Computed values

MgAu5Al (space group P4/mmm), neutral Au-on-Mg antisite, 28-atom cell, from the pure elements by OFR2 (remark: doubtful: it includes the strain energy of another functional's geometry) => E_f 1.7 eV
Ca2Pd3Si (space group #166), neutral Ca-on-Pd antisite, 24-atom supercell, elemental reference states by DFT (r2SCAN) => E_f 2.6 eV
AgSO4 (space group #2), neutral native O interstitial, 36-atom supercell, elemental reference states by DFT (PBEsol) => E_f 1.3 eV
ordered Zr0.5Ti0.5Se1.5Te0.5 (space group #156), neutral vacant Te site, 54-atom supercell, elemental reference states by vdW-DF2 (remark: doubtful: it includes the strain energy of another functional's geometry) => E_f 1.2 eV
Ti4Rh3 (space group #148), neutral vacant Ti site (next to 8 Ti), Rh-rich limit, 28-atom supercell by optB88-vdW (remark: doubtful: it includes the strain energy of another functional's geometry) => E_f -0.1 eV
Ga2Al4N3P3 (space group #156), neutral vacant Ga site (3-fold site), 48-atom supercell, elemental reference states by DFT (r2SCAN) (remark: doubtful) => E_f 4.5 eV
Sb6Se2Te7 (space group #8), neutral Te-on-Se antisite (6-fold site), 45-atom supercell, elemental reference states by DFT (r2SCAN) (remark: doubtful: it includes the strain energy of another functional's geometry) => E_f 0.4 eV
ZrTa2Ir2Ga2 (space group #166), neutral vacant Ir site, 28-atom supercell, elemental reference states by PET-OMAD-S (machine-learned potential) => E_f 3.8 eV
ordered Zr0.5Ti0.5WSi4 (space group #21), neutral Zr-on-W antisite, 24-atom supercell, elemental reference states by r2SCAN-L (remark: doubtful: it includes the strain energy of another functional's geometry) => E_f -0.7 eV
In6N5As (space group #8), neutral vacant In site (site 3 of 4), 36-atom supercell, elemental reference states by r2SCAN+D3(BJ)-ATM+SOC (remark: doubtful: it includes the strain energy of another functional's geometry) => E_f 2.5 eV
Sc3SiSe2 (space group #15), neutral H at an interstitial site, 36-atom supercell, elemental reference states by DFT (r2SCAN) => E_f 0.4 eV
IrCuAl2 (space group Fm-3m), neutral Cu-on-Al antisite, 32-atom cell, from the pure elements by MS-PBEl (remark: doubtful: it includes the strain energy of another functional's geometry) => E_f 1.0 eV
AuCu4Si (space group C2/m), neutral Si-on-Au antisite, 24-atom cell, from the pure elements by DFT (r2SCAN) => E_f 0.1 eV
La3CdAlS7 (space group #173), neutral vacant S site (site 1 of 3), 24-atom supercell, elemental reference states by hybrid DFT (HSE06) => E_f 4.2 eV
InAl5As6 (space group #5), neutral native As interstitial, 48-atom supercell, elemental reference states by r2SCAN+D3(BJ) (remark: doubtful: it includes the strain energy of another functional's geometry) => E_f 3.1 eV
WPt5 (space group #155), neutral vacant Pt site (next to 10 Pt and 2 W), W-rich limit, 24-atom supercell by DFT (r2SCAN) => E_f 0.9 eV
KNa2SbCl6 (space group R3), neutral Cl interstitial, 30-atom cell, from the pure elements by hybrid DFT (HSE06) (remark: doubtful: it includes the strain energy of another functional's geometry) => E_f 0.9 eV
Nb3Te2 (space group I4/mmm), neutral Nb-on-Te antisite, 25-atom cell, Te-rich by rev-vdW-DF2 => E_f 3.1 eV
Ba2GaTe4 (space group P21/m), neutral H interstitial, 28-atom cell, from the pure elements by hybrid DFT (HSE06) (remark: doubtful: it includes the strain energy of another functional's geometry) => E_f 1.1 eV
ordered MoReS3.5Se0.5 (space group #6), neutral vacant S site (site 1 of 7), 24-atom supercell, elemental reference states by rVV10 => E_f 1.6 eV
Zn3AsBr2I (space group #6), neutral I-on-Br antisite (2-fold site), 28-atom supercell, elemental reference states by DFT (PBEsol) => E_f 0.4 eV
Mg4RhCu3 (space group #123), neutral Mg-on-Cu antisite (site 3 of 3), 32-atom supercell, elemental reference states by DFT (r2SCAN) => E_f 0.6 eV
La2MoO6 (space group P21/c), neutral La interstitial, 36-atom cell, from the pure elements by DFT (r2SCAN) => E_f -3.6 eV
PdTa2Te6 (space group C2/m), neutral Ta vacancy, 27-atom cell, from the pure elements by hybrid DFT (HSE06) (remark: doubtful: it includes the strain energy of another functional's geometry) => E_f 3.7 eV
TiSn3S5Se3 (space group #1), neutral vacant Sn site (site 1 of 3), 24-atom supercell, elemental reference states by optB88-vdW (remark: doubtful: it includes the strain energy of another functional's geometry) => E_f 2.6 eV
Y8PtGe3Te4 (space group #166), neutral vacant Ge site, 32-atom supercell, elemental reference states by r2SCAN+SOC (remark: doubtful: it includes the strain energy of another functional's geometry) => E_f 2.8 eV
Si3CGe2 (space group #44), neutral native C interstitial, 30-atom supercell, elemental reference states by DFT-LDA (remark: doubtful: it includes the strain energy of another functional's geometry) => E_f 1.8 eV
Al7P5As2 (space group #160), neutral vacant As site (site 1 of 2), 56-atom supercell, elemental reference states by DFT (r2SCAN) => E_f 4.3 eV
NbPd5Zn (space group #123), neutral vacant Zn site, 28-atom supercell, elemental reference states by hybrid DFT (HSE06) (remark: doubtful: it includes the strain energy of another functional's geometry) => E_f 2.7 eV
Zr2CuS4 (space group #141), neutral vacant Cu site, 28-atom supercell, elemental reference states by SevenNet-0 (machine-learned potential) => E_f -0.2 eV
In4Ga3PAs6 (space group #1), neutral vacant Ga site (site 3 of 3), 28-atom supercell, elemental reference states by DFT (r2SCAN) => E_f 3.8 eV
Y2Co3AlGe4 (space group #115), neutral Ge-on-Co antisite (5-fold site), 30-atom supercell, elemental reference states by DFT-LDA (remark: doubtful: it includes the strain energy of another functional's geometry) => E_f 0.4 eV